Calculated properties

rubidium sodium gallium iodide Rb2NaGaI4 (space group P2/m, monoclinic) by HSE06 hybrid DFT → calculated band gap Eg 3.81 eV
Cs4AsI (space group R-3m) by r2SCAN meta-GGA (remark: doubtful: the gap is so narrow that the bands may be crossed or inverted) → calculated band gap Eg 0.13 eV
Cu3VO3Te (space group R3m, rhombohedral) by HSE06 hybrid DFT → calculated band gap Eg 2.64 eV
Ti4WGa3 intermetallic (space group P4/mmm, tetragonal) by DFT-LDA → calculated band gap Eg 0.00 eV